{"formula": "hafnium at the coincidence-lattice interface of rhodium (111) with the titanium-terminated (111) face of TiN", "case": "one solute per 1.00 nm² of interface, lattice-matched at 16:13 surface cells with a 13.9° twist, mismatch strain of -0.4% and -0.4% taken up by TiN", "xc": "RPBE", "remark": "the same calculation in r2SCAN missed its lab check; an idealized interface, with no sites tried inside the TiN; the conductor would break within itself first", "Rice-Wang ΔW_sep per solute, solute retained on the cleaved TiN surface (< 0 embrittling) [eV]": 3.58}
{"formula": "shorted MIM capacitor with a wurtzite AlN(0001) dielectric and Al(111) electrodes", "case": "8 cation planes thick, fcc Al strained to fit the film, abrupt single-domain model, polarized from bottom to top, with one N vacancy in the layer of cation plane 5 from the bottom, one per 58 Å², neutral cell, planes counted from the interface that the polarization points away from", "xc": "r²SCAN+rVV10", "remark": "not checked against measurements; an electrode reconstructed", "mean Bader charge per cation in cation plane 7 [e]": 2.40, "mean Bader charge per cation in cation plane 8 [e]": 2.06}
{"formula": "Si diffusion along the coincident-site Ru(0001)/TiN(111) heterointerface (Ti-terminated TiN)", "case": "16:13 coincidence cell, rotation angle 13.9°, TiN strained by 0.3% and 0.3%", "xc": "RPBE", "remark": "the same calculation in r2SCAN missed its lab check; an idealized interface", "solute segregation energy from the preferred site in bulk ruthenium (negative for binding) [eV]": -0.59}
{"formula": "gallium zinc oxide (amorphous, 2 Ga per 1 Zn)", "case": "Ga atom (bonded to 5 O; 3.85 Å from the defect) at an O vacancy (charge 0; the missing O was bonded to 3 Ga; nearest metals Ga at 1.3 Å, Ga at 1.8 Å, Ga at 2.9 Å, Zn at 3.4 Å and Ga at 3.5 Å)", "xc": "LAK on r²SCAN geometries", "remark": "such values missed their lab check; a learned potential made the glass; includes a lasting rearrangement of the glass", "⁷¹Ga C_Q [MHz]": -10.9}